Calculated properties

compound; symmetry; theory; result
VK2I4Br2; C2/m, monoclinic; r2SCAN+U+rVV10; "effective mass mn* for electrons 7° away from the a axis 2.2 m0; effective mass of electrons along the crystallographic b axis 3.0 m0; effective mass of electrons at an angle of 7° to the normal of the ab plane 3.2 m0"
Sr2CePuN4; P2/m; r2SCAN; "effective mass mn* for electrons 2° away from the a axis 3.8 m0; effective mass of electrons along the crystallographic b axis 5.5 m0; effective mass of electrons at an angle of 2° to the normal of the ab plane 8.5 m0"
Al2MnTeO8; Cmmm, orthorhombic; r2SCAN+U; "me* along c 2.6 m0; effective mass of electrons along the crystallographic b axis 4.5 m0; conduction-band effective mass along a 13 m0"
MnCa5Se6; C2/m, monoclinic; r2SCAN+rVV10; "effective mass of electrons at an angle of 6° to the normal of the ab plane 0.56 m0; effective electron mass m*e (⊥ to that direction) 0.49 m0"
Zn2SiF8; C2/m, monoclinic; r2SCAN; "electron m* at 18° relative to [10−1] 0.51 m0; effective mass of electrons along the crystallographic b axis 0.54 m0; electron m* at 20° relative to [101] 0.55 m0"
TiLiON; Pmmn, orthorhombic; r2SCAN; "conduction-band effective mass along a 0.89 m0; effective mass of electrons along the crystallographic b axis 1.0 m0; me* along c 1.8 m0"
Sc2Se2O10Te; P2_1/c, monoclinic; r2SCAN; "electron m* at 5° relative to [101] 3.7 m0; effective mass of electrons along the crystallographic b axis 4.3 m0; effective mass mn* for electrons 24° away from the a axis 15 m0"
C8H8Cl4N4Zn; Cmcm, orthorhombic; r2SCAN+rVV10; "me* along c 1.1 m0; effective mass of electrons along the crystallographic b axis 12 m0"